DFT results

Calculations on MnFe$_{3}$Ni$_{12}$ [#123] with PET-OMat-S (machine-learned potential) yield a B$_{0}$ of 166 GPa. Calculations on CuGeP$_{2}$ [#8] with BEEF-vdW (remark: doubtful: it includes the strain energy of another functional's geometry) yield an energy difference ΔE with respect to the I-42d ordered configuration of 12.83 meV per atom. With LDA (VWN), we obtain for CaBaTi$_{2}$O$_{6}$ [#99] a computed smallest direct gap of 2.272 eV. Calculations on Cs4CdZnGe2 [C2/m] (+1.5% biaxial strain in the (001) plane) with DFT (r2SCAN) yield a direction-averaged hole mass m$_{h}$ (harmonic mean) of 0.702 m_e, an elastic strain energy of 1.189 meV per atom and a direction-averaged in-plane stress σ$_{ip}$ (positive for tension) of 0.335 GPa. Calculations on Ti$_{5}$Pt [#65] (uniaxially strained by +3% along [010], zero transverse strain) with DFT-LDA yield an electronic DOS in a window of about ±0.2 eV centered on the Fermi energy of 1.272 states/eV per atom. With rVV10, we obtain for C$_{22}$I$_{14}$ [#12] an effective mass of electrons of 0.84 m_e. Calculations on Ga4PAs3 [Amm2] with WC yield an atomic volume of 22.4 A^3/atom. With PET-OMat-S (machine-learned potential), we obtain for Hf$_{2}$TiGe$_{2}$ [#127] a second-order elastic constant C$_{44}$ of 105.3 GPa, a ν$_{H}$ of 0.260, an isotropic aggregate V$_{P}$ of 4.811 km s⁻¹, a polycrystalline shear wave velocity of 2.739 km s⁻¹ and a Debye temperature from elastic constants of 345.3 K.